r2SCAN run on ZnMg4O5 [No. 12], (101) surface plane finished: surface energy σ = 1.0 J/m²
r2SCAN run on PtLa2C [No. 63], (021) surface plane finished: surface energy σ = 0.8 J/m²
r2SCAN+rVV10 run on SnCu3 [No. 194], (0001) surface plane finished: surface energy σ = 1.3 J/m²
r2SCAN run on AlW3 [No. 123], (001) surface plane finished: surface energy σ = 2.6 J/m²
r2SCAN+rVV10 run on BiTi2 [No. 139], (001) surface plane finished: surface energy σ = 0.7 J/m²
r2SCAN run on Al6InCu7O14 [No. 148], (12-32) surface plane finished: surface energy σ = 1.0 J/m²
r2SCAN run on Sc2GdRb3O6 [No. 193], (11-22) surface plane finished: surface energy σ = 0.7 J/m²
r2SCAN run on NiGeO3 [No. 148], (10-17) surface plane finished: surface energy σ = 1.2 J/m²
r2SCAN run on Zr2Si [I4/mcm], (103) surface finished: surface energy σ = 2.2 J/m²
r2SCAN+rVV10 run on Rb2GeCl4 [No. 18], (101) surface plane finished: surface energy σ = 0.2 J/m²
r2SCAN run on PdScSi [No. 62], (112) surface plane finished: surface energy σ = 1.6 J/m²
r2SCAN+rVV10 run on chalcopyrite SnZnP2 [No. 122], (111) surface plane (remark: may be polar) finished: surface energy σ = 1.1 J/m²